First-principles data

compound & symmetry & case & method & remark & solution energy of Os relative to bulk Os [eV] \\
\hline
Cu & Fm-3m & Os substitutional & PBEsol on r²SCAN geometries & not checked against measurements & 1.59 \\